Compound	Space group	Case	expt.	Functional	Computed E_gap [eV]
Cs5AgS3	P-62m	-	-	HSE06+D3(BJ)	1.76
L10 NiPt	-	-	Pt0.5Ni0.5 (alloy, disordered fcc, Fm-3m): band gap 0 eV (a metal, no gap)	PBEsol	0.00
vacancy-ordered double perovskite Cs2SnBr6 (111)	-	18.7 Å film	-	HSE06@PBE	2.53
tetragonal AgGaS2 (110)	-	18.0 Å film	bulk AgGaS2 (I-42d): band gap 2.73 eV	PBE0@PBE	3.30
trigonal ZrSSe	P3m1	2D form, 1 layer	ZrSSe (P-3m1): band gap 1.46 eV (single crystal, n-type, approximate)	HSE06@PBE	1.49
InSb	-	film, in (110) orientation,, about 12 Å thick	-	HSE06@PBE	0.90
monoclinic Sb2OS2	C2/m	2D form, 1 layer	-	HSE06@PBE	2.74
Rh3Si2	P-3m1	-	-	optB88-vdW	0.00